Computed values

Formula	Symmetry	Method	Result
CoVO3	P-1	r²SCAN+U	electrons per atom (filled shells, Co 3d) 7.2; band centre from the valence band top (filled shells, Co 3d) -3.24 eV; electrons per atom (filled shells, V 3d) 2.9; band centre from the valence band top (filled shells, V 3d) -3.46 eV; electrons per atom (filled shells, O 2p) 5.0; band centre from the valence band top (filled shells, O 2p) -4.09 eV
monoclinic Na2CdIrCl8	No. 10	DFT-HSE06	sizes of the largest moments within atomic spheres (Ir) 0.57 μB
IrPdSn4	P4/mmm	DFT-r2SCAN	volume 22 Å³/atom
monoclinic KYCrCl6	No. 15	r²SCAN+U+rVV10	mean electron mass 37.00 m_e